Calculated properties

We ran PBEsol ΔSCF on r²SCAN+rVV10 geometries on a Hf atom (bonded to 2 H and 12 C) of intact adsorbed HfCp2Me2 on dehydrated amorphous SiO2 with strained, exposed Si sites and 1.4 free OH/nm² (adsorbate coverage of 0.69 per nm²) (remark: its lab check passed, but had no case like this; one small patch, and a learned potential made the glass; the surface is metastable, as it has a lower form; partly dissociated, with a bond stretched by over 18%; its calibration, in a metal, may not carry over; at best metastable, as a reacted form is lower; less sure for a transition metal in a compound) and found that its Hf 4f7/2 binding energy (referenced to the vacuum level of the adsorbate-free surface, calibrated to one measured line) is 22.59 eV.

When an S atom (in a molecule with no bond to the surface; bonded to H and C; accepting an H bond from O, donating an H bond to O) of intact adsorbed PhSH on hydroxylated α-Al2O3(0001), with 15.3 bridging OH per nm² (coverage 0.73 per nm²) is calculated with PBEsol ΔSCF on r²SCAN+rVV10 geometries (remark: its lab check passed, but had no case like this), the S 2p3/2 binding energy (referenced to the vacuum level of the adsorbate-free surface, calibrated to one measured line) is 167.89 eV.

We ran LAK with a full core hole on r²SCAN geometries on an O atom (neighbours In at 2.08 Å (which has 5 O), In at 2.11 Å (5 O), In at 2.18 Å (6 O); 2.24 Å from the defect) at an O vacancy (charge +2; the missing O was bonded to 3 In; nearest metals In at 2.2 Å, In at 2.3 Å, In at 2.5 Å, In at 3.4 Å and In at 3.4 Å) in In-Ga-O in the amorphous phase (In:Ga at. ratio 2:1) (1 eV smearing, energy calibration from the experimental ZnO peak position) (remark: such values missed their lab check; a learned potential made the glass) and found that its O K-edge absorption onset at a cross section of 0.25 Mb is 531.31 eV, its O K-edge XAS centroid (528–548 eV) is 538.15 eV, its E_peak (O K-edge XAS, peak 1 of 3) is 532.9 eV, its E_peak (O K-edge XAS, 2nd of 3 peaks) is 536.7 eV and its oxygen K-edge NEXAFS peak position (3rd peak out of 3) is 540.9 eV.

We ran LAK + Landauer transport on Mo segregated to the Σ11 (113)[1-10] symmetric tilt GB in face-centred cubic Rh (dopant on Rh site, 8.35 dopant atoms/nm²) (remark: the same calculation in r2SCAN missed its lab check on pure metals' clean boundaries; the solute hardly binds there; the solute's site lies off the boundary plane; may not be converged) and found that its change in specific resistance relative to the clean grain boundary is 0.313 fΩ m², its RA product is 0.499 fΩ m², its average probability of electron reflection is 54.3 % and its Landauer–Büttiker conductance per unit area is 1.089 ×10¹⁵ S/m².

We ran HSE06 ΔSCF on r²SCAN geometries on an O atom (neighbours In at 2.06 Å (which has 5 O), Zn at 2.13 Å (5 O), In at 2.15 Å (6 O), In at 2.29 Å (7 O)) in amorphous indium gallium zinc oxide with an atomic ratio of In:Ga:Zn = 4:1:1 (no defects, quench #7) (remark: not checked against measurements; a learned potential made the glass) and found that its O 1s XPS binding energy shift vs. the mean over O atoms in the defect-free film is -0.28 eV.

When water-induced Ti–O bond scission in aqueous Ti(OH)3-OTi(OH)3 (a molecular model of TiO2) (no additional explicit waters, 1 M etchant, hydrolysis path) is calculated with PBE0-D3(BJ)/SMD//B3LYP-D4 (remark: this method missed its lab check; includes the metal's uptake of water; the metal may hold too few waters; forms with a further bridge, which can be much lower, were left out), the relative Gibbs energy of the pre-reactive complex (25 °C, separated reactants as zero) is -1.4 kJ/mol, the Gibbs free energy of activation for Ti–O bond cleavage at 25 °C relative to the separated reactants is 47.4 kJ/mol and the product-complex free energy at 25 °C, referenced to the free reactants is 29.7 kJ/mol.

We ran RPBE on r²SCAN geometries on vacancy-mediated Pt diffusion in iridium monosilicide (IrSi) (space group Pnma) (at a Si lattice site with a paired Si vacancy, cell axes ordered b < a < c, rich limits bounded by the pure elements or by spontaneously forming vacancies, no competing compounds included) (remark: the same calculation in r2SCAN missed its lab check; an upper bound; diffusion in real samples may be far faster) and found that its activation energy for diffusion including vacancy formation in the iridium-rich limit is 2.14 eV and its activation energy for diffusion including vacancy formation in the silicon-rich limit is 3.46 eV.

We ran PBEsol on the band of the bend of NH bonded to two Si (the higher in wavenumber of 2 such; 2 modes per cell) at the reacting site before the step N-H* + MoF6 → N-MoF5* + HF on β-Si3N4(0001) with surface densities of 6.0 nm⁻² for NH2 and 6.0 nm⁻² for NH (computational cell 1.5 nm² in area) (remark: not checked against measurements; other bonds also changed, which the equation doesn't show) and found that its out-of-plane IR intensity per cell is 21 km/mol.

We ran optB88-vdW on rev-vdW-DF2 geometries on an ordered monolayer of the carboxylic acid C12H22O2 (R-COOH → RCOO* + ½ H2, R = undec-10-enyl) on bare Au(111) substrate (Γ = 5.49 molecules nm⁻², 2/cell) (remark: not checked against measurements; noisy by about 0.05 eV; without the herringbone reconstruction) and found that its work function of the bare surface is 5.49 eV.

When the etch reaction CoCl2(s) + Hdmae(g) → CoCl(dmae)(g) + HCl(g) (dmae = 2-dimethylaminoethoxide) of bulk crystalline CoCl2 (space group R-3m) is calculated with RPBE//r²SCAN+rVV10 (remark: only r2SCAN+rVV10 has a lab check's verdict; its electronic state is in doubt), the overall reaction energy per atom removed is 0.94 eV.

We ran r2SCAN on the H interstitial neighboring the H interstitial in α-quartz germanium dioxide (space group P3_121) (charge 0, C2 symmetry, atom: one of the defect's two H, with 1 H as neighbours) and found that its single-atom spring constant k_max along the stiffest direction with all other atoms clamped is 37.2 eV/Å², its middle eigenvalue of the on-site force-constant matrix with all other atoms held fixed is 1.85 eV/Å², its lowest eigenvalue of the single-atom Hessian (all other atoms frozen) is 0.84 eV/Å² and its ΔZPE (H − D, harmonic approximation) is 64 meV.

When a Zn atom (bonded to 4 O; 3.47 Å from the defect) at an O vacancy with two H 4.3 Å away (charge 0; as two H on metals; the missing O was bonded to 4 In; the metals nearest to the vacant site are In at 2.2 Å, In at 2.7 Å, In at 2.7 Å, In at 2.9 Å and Zn at 3.0 Å) in In-Zn-O in the amorphous phase (In:Zn at. ratio 1:2) is calculated with LAK on r²SCAN geometries (remark: such values missed their lab check; a learned potential made the glass; includes a lasting rearrangement of the glass), the C_Q(⁶⁷Zn) is 24.9 MHz.